{"formula": "HgSi2F6", "sg": "P2_1/c", "xc": "r²SCAN+D4", "formation energy [eV/atom]": -2.73}
{"formula": "Au4SeS", "sg": "P-43m", "xc": "DD-r²SCANH with spin-orbit coupling", "computed band gap [eV]": 3.01}
{"formula": "CsYTe4", "sg": "P4/nbm", "xc": "r²SCAN+rVV10", "shear modulus [GPa]": 18, "Young's modulus [GPa]": 46}
{"formula": "V3O4", "sg": "Fdd2", "xc": "r²SCAN+U", "largest atomic moment [μB]": 1.70, "magnetisation [T]": 0.00, "size of the spin polarisation at Fermi level [%]": 0.0, "lead of parallel spins over the best other order [meV per magnetic atom]": -97}
{"formula": "V2MgO5", "sg": "Cmcm", "case": "bands: r2scan", "xc": "r2SCAN meta-GGA", "width of the frontier d band [eV]": 1.05, "strongest hopping in the frontier d bands [eV]": 0.101, "dimensions in which the strong hoppings join the ions": 2, "spread of the frontier d orbitals' levels [eV]": 0.00}
{"formula": "RhSCl", "sg": "P-3m1", "xc": "r²SCAN+rVV10", "magnetic moment [μB/atom]": 0.00}
{"formula": "BiTmO3", "sg": "R3c", "xc": "r2SCAN meta-GGA", "density [g/cm³]": 9.25, "energy above competing phases [meV/atom]": 40}
{"formula": "CrK2F5", "sg": "P4/mmm", "xc": "r²SCAN+U+rVV10", "largest atomic moment [μB]": 2.37, "magnetisation [T]": 0.00, "lead of parallel spins over the best other order [meV per magnetic atom]": -15}